When ZnSnCdO3 (0 1 0) [P2_1/m] (6.6 Å thick film) is calculated with DFT (LDA) (remark: doubtful: it includes the strain energy of another functional's geometry), the surface energy per unit area is 0.94 J m-2.